{"formula": "MgB4", "sg": "Pnma", "case": "(100) biaxial strain, ε = +1.2%", "xc": "HSE06", "maximum first-shell bond length around boron [Å]": 1.827, "lattice strain perpendicular to the (100) planes [%]": -0.950}